Simulation summary

crystal	symmetry	method	result
Li₂ClF₃	C2/m	r2SCAN+rVV10	pressure derivative of the average refractive index (dn/dP) 8.52 10⁻³ per GPa; highest AO figure of merit for longitudinal acoustic waves 4.39 10⁻¹⁵ s³/kg; maximum Brillouin figure of merit n⁷p²/(ρv) 521.9 10⁻⁹ m² s/kg
CdRb₆Br₈F₃₂	P422	r2SCAN+rVV10	pressure derivative of the average refractive index (dn/dP) 23.02 10⁻³ per GPa; highest AO figure of merit for longitudinal acoustic waves 33.38 10⁻¹⁵ s³/kg; maximum Brillouin figure of merit n⁷p²/(ρv) 304.6 10⁻⁹ m² s/kg
strontium nitride bromide	R3̄m	r2SCAN+rVV10	pressure derivative of the average refractive index (dn/dP) 6.64 10⁻³ per GPa; maximum stress-optic constant C 8.61 per TPa; highest AO figure of merit for longitudinal acoustic waves 2.40 10⁻¹⁵ s³/kg; maximum Brillouin figure of merit n⁷p²/(ρv) 161.3 10⁻⁹ m² s/kg
Cr₂ZnHgO₈	C2/m	r2SCAN+rVV10	pressure derivative of the average refractive index (dn/dP) 14.22 10⁻³ per GPa; maximum stress-optic constant C 52.41 per TPa; highest AO figure of merit for longitudinal acoustic waves 36.79 10⁻¹⁵ s³/kg; maximum Brillouin figure of merit n⁷p²/(ρv) 1072 10⁻⁹ m² s/kg
TeO2	P212121	r2SCAN+rVV10	pressure derivative of the average refractive index (dn/dP) 20.86 10⁻³ per GPa; highest AO figure of merit for longitudinal acoustic waves 56.5 10⁻¹⁵ s³/kg; maximum Brillouin figure of merit n⁷p²/(ρv) 1063.2 10⁻⁹ m² s/kg
AlBeBaI₇	P1	r2SCAN+rVV10	pressure derivative of the average refractive index (dn/dP) 84.64 10⁻³ per GPa; highest AO figure of merit for longitudinal acoustic waves 215.3 10⁻¹⁵ s³/kg; maximum Brillouin figure of merit n⁷p²/(ρv) 1166.8 10⁻⁹ m² s/kg
NiRb₂S₂	Immm	r2SCAN+rVV10	pressure derivative of the average refractive index (dn/dP) 10.91 10⁻³ per GPa; maximum stress-optic constant C 31.2 per TPa; highest AO figure of merit for longitudinal acoustic waves 21.37 10⁻¹⁵ s³/kg; maximum Brillouin figure of merit n⁷p²/(ρv) 915.4 10⁻⁹ m² s/kg
Cs₂Te₃	Cmc2₁	r2SCAN+rVV10	pressure derivative of the average refractive index (dn/dP) 282.19 10⁻³ per GPa; maximum stress-optic constant C 312.2 per TPa; highest AO figure of merit for longitudinal acoustic waves 3193.53 10⁻¹⁵ s³/kg; maximum Brillouin figure of merit n⁷p²/(ρv) 34492.5 10⁻⁹ m² s/kg